Calculated properties

| formula | space group | case | theory | result |
|---|---|---|---|---|
| MgLuPt2Al2 | P-3m1, No. 164 | - | PBEsol | lowest optical phonon frequency at Γ (imaginary shown as negative) 79.22 cm-1 |
| Ti4IrCu | P4/mmm, No. 123 | - | HSE06 | lowest optical phonon frequency at Γ (imaginary shown as negative) 104.6 cm-1 |
| ZrSi2C3 | Imm2, No. 44 | under biaxial strain of -3.6% in the (100) plane | r2SCAN | lowest optical phonon frequency at Γ (imaginary shown as negative) 187.2 cm-1 |
| MgSn4Se5 | R-3m | -0.5% biaxial strain in the (0001) plane | PBEsol | lowest optical phonon frequency at Γ (imaginary shown as negative) 41.76 cm-1 |
| Co4Ni | Immm | - | r2SCAN | lowest optical phonon frequency at Γ (imaginary shown as negative) 122.2 cm-1 |
| Na2SrI4 | C2/m | - | r2SCAN | lowest optical phonon frequency at Γ (imaginary shown as negative) 28.54 cm-1; average electronic part of the relative permittivity 3.128; direction-averaged n(0) 1.769 |
| LaCu2Ga2 | I4/mmm, No. 139 | - | LDA | lowest optical phonon frequency at Γ (imaginary shown as negative) 33.49 cm-1 |
| In3GaAs2Sb2 | Pmm2, No. 25 | - | PET-OMAD-S (machine-learned potential) | lowest optical phonon frequency at Γ (imaginary shown as negative) 41.61 cm-1; orientation-averaged phonon thermal conductivity at room temperature 8.084 W m-1 K-1; mean κ_lat of the monoisotopic crystal at room temperature 8.112 W m-1 K-1 |
| AgCu2Zn4 | I4/mmm | - | PET-OMAD-S (machine-learned potential) | lowest optical phonon frequency at Γ (imaginary shown as negative) 52.18 cm-1 |
| Ga3P2Sb | P-4m2, No. 115 | same cell size and shape as Al3P2Sb | HSE06 | lowest optical phonon frequency at Γ (imaginary shown as negative) 48.46 cm-1 |
| Sc3RhNi2 | P4/mmm, No. 123 | - | MACE-MPA-0 (machine-learned potential) | lowest optical phonon frequency at Γ (imaginary shown as negative) 83.17 cm-1 |
| CdZn4Se4Te | Imm2, No. 44 | 1.5 GPa | MACE-MPA-0+D3(BJ) (machine-learned potential) | lowest optical phonon frequency at Γ (imaginary shown as negative) 19.15 cm-1 |